First-principles data

## TiMo<sub>3</sub>Ga<sub>2</sub>C<sub>2</sub> (P3m1)
DFT (PBEsol) results
ρ(300 K): 33.7 uOhm cm